Computed values

## Li8Sb2O10 (Pc)
r2SCAN results
formation energy per atom: -1.9 eV per atom

## Tl2PtC4N4 (P-1)
r2SCAN results
formation energy per atom: 0.1 eV per atom

## MnCrAsO6 (P-421m)
PBE+U results
formation energy per atom: -1.8 eV per atom

## KLaPt2O6 (P312)
r²SCAN+rVV10 results
formation energy per atom: -1.5 eV per atom